Relaxed structures from a DFT study of the gas-phase addition Mo((CH3)3CN)2Cl2 + HCl → Mo((CH3)3CNH)((CH3)3CN)Cl3

They can include metastable forms and fragments. Learned potentials proposed many of the starting structures.

A free molecule (8 C, 3 Cl, 19 H, 1 Mo and 2 N atoms, singlet), relaxed in ωB97X-D3(BJ):
33
pbc="F F F"
Mo 0.68 0.341 0.568
C 0.438 -1.713 2.757
H 0.398 -2.435 3.585
H 1.461 -1.744 2.347
H 0.241 -0.716 3.183
C -0.602 -2.083 1.693
C -0.297 -3.464 1.101
H 0.703 -3.471 0.643
H -1.039 -3.732 0.331
H -0.333 -4.231 1.89
C -2.017 -2.014 2.279
H -2.118 -2.726 3.113
H -2.228 -1 2.649
H -2.769 -2.274 1.516
N -0.52 -1.098 0.6
H -1.181 -1.27 -0.149
C 0.081 3.418 -1.403
H 0.08 4.161 -2.215
H 0.859 3.686 -0.672
H -0.893 3.444 -0.893
C 0.353 2.026 -1.984
C 1.749 1.932 -2.61
H 2.518 2.206 -1.873
H 1.953 0.908 -2.955
H 1.813 2.618 -3.468
C -0.742 1.596 -2.966
H -0.755 2.282 -3.827
H -1.73 1.624 -2.483
H -0.554 0.577 -3.336
N 0.332 1.096 -0.868
Cl 2.4 1.471 1.668
Cl 2.435 -1.048 -0.198
Cl -0.717 1.632 1.974
